Calculated properties

We ran HISS on Co2 Ni1 Pt1 (P4/mmm) and found that its net moment is 1.39 μB/atom.

We ran r2SCAN meta-GGA on YCrF6 (R-3) (-4.5% biaxial strain in the (0001) plane, other dimensions held) and found that its net moment is 0.38 μB/atom.

When Cu1 K4 P2 S8 (P-1) is calculated with r2SCAN meta-GGA, the net moment is 0.07 μB/atom.

We ran r2SCAN meta-GGA on C2 Cr4 Ge3 La2 Si1 (I4mm) and found that its net moment is 0.60 μB/atom.

We ran r2SCAN meta-GGA on V3Mo3Ni2 (R32) and found that its net moment is 0.30 μB/atom.

When Nb1 Re1 S3 Se1 (P3m1) is calculated with r²SCAN+D3(BJ), the net moment is 0.12 μB/atom.

We ran vdW-DF2 on ScFe (Pm-3m) and found that its net moment is 0.35 μB/atom.

We ran TPSS on Se1 V1 (P63/mmc) (remark: not the ground state) and found that its net moment is 1.37 μB/atom.

When Mo1 Zn4 (Im-3m) is calculated with HSE06 hybrid DFT, the net moment is 0.76 μB/atom.

When VOCl (C2/m) is calculated with DFT (PBEsol), the net moment is 0.67 μB/atom.

When Fe3 Ni5 (P2/m) is calculated with DFT-LDA, the net moment is 1.34 μB/atom.

When Br6 V1 Zr1 (P-31m) (pressurized to 4.5 GPa) is calculated with HSE06+D3(BJ), the net moment is 0.00 μB/atom.

When cubic Cs2NaFeCl6 (+0.75% [001]/[110] shear strain) is calculated with DFT-LDA, the net moment is 0.50 μB/atom.

We ran BEEF-vdW on MgCo3Mn6O16 (P3m1) (remark: not the ground state) and found that its net moment is 0.88 μB/atom.

We ran AM05 on C3 Hf4 Ta1 V1 (P3m1) and found that its net moment is 0.00 μB/atom.

We ran MS0 on Ba1 Ni2 O7 Si2 (I4/mmm) (remark: not the ground state) and found that its net moment is 0.33 μB/atom.

When Cs1 F6 Os1 (R-3) (ε_[1-100] = +1.5%, uniaxial) is calculated with DFT (PBEsol), the net moment is 0.38 μB/atom.

When MnAgZnIn (P4mm) (-1.5% uniaxial strain along [110]) is calculated with HSE06 hybrid DFT (remark: doubtful: it relaxed to a cell whose proportions differ from the given one's by over 8%), the net moment is 0.99 μB/atom.

We ran DFT-LDA on Mn1 Pt5 (Cmmm) and found that its net moment is 0.72 μB/atom.

We ran DFT-LDA on S3 Te1 V2 (P3m1) and found that its net moment is 0.00 μB/atom.

When O8 Ti1 V2 Zr1 (P1) is calculated with r2SCAN meta-GGA, the net moment is 0.17 μB/atom.

We ran optB86b-vdW+SOC on AgMnO2 (C2/m) (+1% biaxial strain in the (100) plane) (remark: not the ground state) and found that its net moment is 1.00 μB/atom.

We ran EV93 on Na2Fe2OS2 (I4/mmm) and found that its net moment is 1.14 μB/atom.

We ran DFT (PBEsol) on Ir1 V1 (Pm-3m) and found that its net moment is 0.80 μB/atom.

When MnIn (P6/mmm) (-2% uniaxial strain along [11-20]) is calculated with optB86b-vdW, the net moment is 1.51 μB/atom.

We ran r²SCAN50 on Cs2 Ni1 O2 (I4/mmm) and found that its net moment is 0.40 μB/atom.

We ran DFT (PBEsol) on Fe1 Pt1 (P4/nmm) and found that its net moment is 1.52 μB/atom. In the lab, Fe1 Pt1 (L1_0, P4/mmm) shows a saturation moment per atom of 1.7 μB (approximate value, magnetometry).

When Cd1 Co1 Se4 Sn1 (I-4) is calculated with DFT (PBEsol) (remark: not the ground state), the net moment is 0.43 μB/atom.

When Ag1 Co1 In1 Pd1 (Pmmm) (cell parameters taken from PtPdAgIn) is calculated with DFT (PBEsol), the net moment is 0.30 μB/atom.

We ran BEEF-vdW on Fe3 In4 Ru1 Sc4 (Imm2) and found that its net moment is 0.26 μB/atom.

We ran DFT (PBEsol) on Cl6 Mg1 V1 (R-3) (cell parameters taken from MgCrCl6) and found that its net moment is 0.12 μB/atom.

When Co1 Fe1 Sn4 (I422) is calculated with WC, the net moment is 0.34 μB/atom.